DFT results

compound	space group	system	theory	remark	result
4H-carborundum	-	P substituting for Si paired with B substituting for C, 4H polytype, charge +1, spin 1/2, on the quasi-cubic site of C and the quasi-cubic site of Si, about C1 symmetry, nucleus: P with 3 C at 1.82 Å and 1 B at 1.87 Å, part of the defect, 1.87 Å from the atom with the most spin	r2SCAN on HSE06 geometries	the isotropic part lacks core polarization	isotropic ³¹P hyperfine coupling a -39.5 MHz; axial ³¹P hyperfine coupling b (A∥ = a + 2b) -1.71 MHz
α-cristobalite SiO2(101) with 4.9 single silanols per nm²	-	V atom (in ClOV; bonded to O and Cl, and to 2 O of the surface) of the adsorbed product of the step O-VOCl2* + H → O-VOCl* + HCl (earlier: VOCl3 binds at O-H and loses Cl as HCl), coverage 0.61 per nm²	r2SCAN ΔSCF on r2SCAN+rVV10 geometries	not checked against measurements; the product may have lower forms; less sure, as electrons probably drifted into a level that the hole pulls down; about the mean of a spin-split line; less sure for a transition metal in a compound	core-level V 2p3/2 binding-energy shift (relative to V bonded to O and 3 Cl in gaseous VOCl3) -2.16 eV; final-state (screening) part of the V 2p3/2 shift (relative to V bonded to O and 3 Cl in gaseous VOCl3) -0.28 eV
amorphous Ni60Nb40 with one Ni atom replaced by Ge	-	average over sites	RPBE on r2SCAN geometries	not checked against measurements; a learned potential made the glass; only 2 sites gave a value; sites were chosen for an easy hop of the host's atom	binding energy to a neighbouring Ni vacancy (positive if they attract) 0.20 eV; barrier to hop into a neighbouring Ni vacancy 0.13 eV
non-crystalline Ga-Zn oxide of metal composition Ga:Zn = 2:1	-	Ga atom (bonded to 4 O at 1.82 to 1.86 Å) (the higher in coupling of 2 such), quenched, defect-free, sample ID 3	HSE06 on r2SCAN geometries	such values missed their lab check; a learned potential made the glass	quadrupole coupling C_Q of ⁷¹Ga 11.3 MHz
Al substituted for one Ta atom 3.3 Å beneath the N-terminated (10-11) surface of ε-TaN	-	-	rev-vdW-DF2	-	height of Al above the clean surface's top atoms -3.19 Å; displacement of Al from the lattice site 0.18 Å; distance from Al to the nearest N 1.93 Å; distance from Al to the nearest Ta 2.77 Å; Bader charge of Al 2.16 e; largest displacement of a host atom 0.15 Å
β-Ga2O3	C2/m	C on O's site next to Ge on Ga's site, charge 0, spin 1/2, on the Ga site with 4 O at a mean 1.84 Å and the O site with 3 Ga at a mean 1.87 Å, about C1 symmetry, nucleus: Ga with 1 C at 1.93 Å and 5 O at 1.97 to 2.20 Å, 1.93 Å from the atom with the most spin	DD-PBE0 on HSE06 geometries	the isotropic part lacks core polarization	isotropic ⁶⁹Ga hyperfine coupling a -193 MHz; axial ⁶⁹Ga hyperfine coupling b (A∥ = a + 2b) 4.71 MHz
crystalline GaSb (F-43m) containing 6.25 Ge_Ga impurities per hundred Ga sites (1.1×10²¹ cm⁻³)	-	neutral dopants in a periodic supercell, undoped r2SCAN+rVV10 lattice parameters	DFT-r2SCAN	not checked against measurements	change from spin-orbit coupling in the Fermi level's depth in the band (undoped host with as many electrons in rigid bands) -0.006 eV
cassiterite (tin(IV) oxide)	-	Ir substituting for Sn, total magnetic moment 2 μB for q = +1 and 1 μB for q = 0	HISS	such values missed their lab check	relaxation energy (charge +1, from the geometry of charge 0) 0.76 eV; Huang Rhys factor (charge +1, from the geometry of charge 0) 12; effective phonon energy (charge +1, along the +1/0 configuration coordinate) 55 meV; relaxation energy (charge 0, from the geometry of charge +1) 0.77 eV; Huang Rhys factor (charge 0, from the geometry of charge +1) 12; effective phonon energy (charge 0, along the +1/0 configuration coordinate) 55 meV
cleavage of CH2C(CH)NH2* into CH2C(CH)NH* and H* on the Al/Cu-terminated (101) surface of θ-phase CuAl2	-	-	optB88-vdW//rev-vdW-DF2	not checked against measurements; the surface itself rearranges; a pose that displaces a surface atom is lower	reaction energy (each species adsorbed separately) -0.06 eV
bond scission in HCOOH* to give HCO* and OH* on Mo(110) with a pre-existing N(CH3)2 adlayer of density 4.5 nm⁻²	-	1.12 nm² surface supercell	r2SCAN+rVV10//rev-vdW-DF2	the same calculation in rev-vdW-DF2 missed its lab check on clean surfaces' barriers; the layer rearranges into a higher form than its reference, and a lower one may exist	activation barrier from the adsorbed reactant 0.46 eV; reverse activation barrier from the separately adsorbed products 2.12 eV; energy of the transition state less that on the clean surface, both relative to the gas 0.91 eV
non-crystalline In-Zn oxide of metal composition In:Zn = 2:1	-	hydroxyl's O at two interstitial H from a split H2 (charge 0)	HSE06 on r2SCAN geometries	such values missed their lab check; a learned potential made the glass	size of the quadrupole coupling C_Q of ¹⁷O (mean over 4 sites) 4.22 MHz; size of the quadrupole coupling C_Q of ¹⁷O (lowest of 4 sites) 2.55 MHz; size of the quadrupole coupling C_Q of ¹⁷O (highest of 4 sites) 5.20 MHz; scatter (1σ) of the size of the quadrupole coupling C_Q of ¹⁷O (over 4 sites) 1.23 MHz
Mn diffusion along the coincidence interface of Cu(111) with O-terminated α-Al2O3(0001)	-	matched at 13:4 surface cells, rotated by 13.9°, Al2O3 strained by -4.2% and -4.2%	DFT-r2SCAN	this method missed its lab check; an idealized interface; metastable, as the host can rebuild around the defect	segregation energy from its most stable site in bulk Cu (negative if bound) -2.36 eV